MACE-MPA-0 (machine-learned potential) predicts that the (010) facet of monoclinic YTaO$_{4}$ (space group P2$_{1}$/c) (7.4 Å film) has a surface energy of 1.0 J/m².

GGA-PBE gives the (111) surface of K (space group Im-3m) (12.1 Å film) an electronic density of states near the Fermi level (within about 0.2 eV) of 0.770 states/eV per atom.

GGA-PBE predicts that the (010) facet of orthorhombic Nb$_{2}$O$_{5}$ (space group Pmmn) (12.9 Å film) has a surface energy of 0.6 J/m².

GGA-PBE predicts that the (010) facet of monoclinic FeCoB$_{2}$ (space group P2$_{1}$/m) (7.5 Å film) has a net magnetization of 0.3 μB/atom.

In experiments on TiO2 (rutile, P42/mnm), the mean surface energy is 2.2 J/m² (surface enthalpy). WC gives the (001) facet of rutile TiO$_{2}$ (space group P4$_{2}$/mnm) (8.9 Å film) (remark: doubtful: it includes the strain energy of another functional's geometry) a surface energy of 1.2 J/m².

r²SCAN predicts that YbBiSb (space group Amm2) (remark: doubtful: it includes the strain energy of another functional's geometry) has a formation energy of -0.7 eV/atom.

PBEsol+D3(BJ) predicts that the (010) facet of monoclinic SnSi$_{2}$N$_{4}$ (space group P2$_{1}$/m) (7.6 Å film) has an electron affinity of 5.4 eV.

LDA gives orthorhombic WVO$_{4}$ (space group Cmmm) a cell volume per atom of 10 Å³/atom.

GGA-PBEsol gives orthorhombic Cr$_{2}$MoB$_{12}$ (space group Immm) a mean Mo–neighbor distance (12 nearest neighbors) of 2.231 Å.

BLYP predicts that the (11-20) facet of trigonal Pb$_{3}$S$_{2}$Se (space group P-3m1) (6.3 Å film) (remark: doubtful: it includes the strain energy of another functional's geometry) has a surface energy of 0.4 J/m².

GGA-PBEsol predicts that a $\mathrm{In_{Sn}}$ center in tetragonal Sn$_{2}$SiGeC$_{4}$ (space group P-4m2) (1 in 8) has an a-axis lattice constant of 3.334 Å, a c-axis lattice parameter of 9.627 Å, a mean distance between the dopant and its 4 nearest neighbours of 2.192 Å and a per-atom volume change ΔV/V$_{0}$ of 0.129 %.

HSE06@PBE gives trigonal Ga$_{3}$Al$_{2}$InN$_{6}$ (space group P31m) a calculated E$_{g}$ of 3.4 eV.

SevenNet-l3i5 (machine-learned potential) gives the (001) surface of BaAg2SnS4 (space group I222) (4.2 Å film) a surface energy of 0.2 J/m².

r²SCAN gives a $\mathrm{Sb_{Sn}}$ center (next to 3 Ge and 1 Si) in trigonal Sn$_{2}$SiGe$_{3}$ (space group P3m1) (1 in 8) an a-axis lattice constant of 4.220 Å, a c-axis lattice parameter of 10.30 Å, a mean distance between the dopant and its 4 nearest neighbours of 2.658 Å and a per-atom volume change ΔV/V$_{0}$ of 0.918 %.

PBE+D3 gives the (110) facet of chalcopyrite CuGaSe$_{2}$ (space group I-42d) (4.0 Å film) a surface energy of 0.5 J/m².

HSE06 predicts that the (111) facet of antifluorite Li$_{2}$Se (17.2 Å film) has a VBM depth below vacuum of 5.2 eV.

r²SCAN predicts that rhombohedral ordered ScAl$_{1.5}$Ga$_{0.5}$ (space group R-3m) has an electronic density of states near the Fermi level (within about 0.4 eV) of 0.481 states/eV per atom and a mixing energy relative to ScAl$_{2}$ and ScGa$_{2}$ in the Fd-3m structure of -17.38 meV/atom.

HSE03 gives a sheet of AlIn4GaSe6 (remark: doubtful) an electron affinity of 4.1 eV.

r²SCAN gives a $\mathrm{Se_{N}}$ center (site 4 of 6) in monoclinic HfZr$_{4}$TiN$_{6}$ (space group Cm) (5.56% Se) an a-axis lattice constant of 12.35 Å, a b of 3.178 Å, a c-axis lattice parameter of 7.773 Å, a mean distance between the dopant and its 6 nearest neighbours of 2.477 Å and a per-atom volume change ΔV/V$_{0}$ of 3.932 %.

GGA-PBEsol predicts that the (001) surface of Ca2CuO3 (space group Immm) (18.1 Å film) has a surface energy of 0.9 J/m².

PBEsol+D3 predicts that a $\mathrm{Zn_{Ga}}$ center in a sheet of ordered In$_{0.5}$Ga$_{0.5}$Te (1 in 9) has a workfunction of 5.1 eV.

GGA-PBEsol gives the (100) facet of orthorhombic Ga$_{3}$AsSb$_{2}$ (space group Imm2) (8.4 Å film) an electron affinity of 4.0 eV.

GGA-PBEsol gives a neutral $\mathrm{V_{Al}}$ center (site 2 of 6) in orthorhombic TaNbMo$_{2}$Al$_{12}$ (space group Pmmm) (32-atom cell) an electronic density of states near the Fermi level (within about 0.4 eV) of 0.341 states/eV per atom.

RPBE predicts that a neutral As interstitial in InGa4AlAs6 (space group P3m1) (36-atom cell, from the pure elements) (remark: doubtful: it includes the strain energy of another functional's geometry) has a defect formation enthalpy ΔH$_{f}$ of 3.0 eV.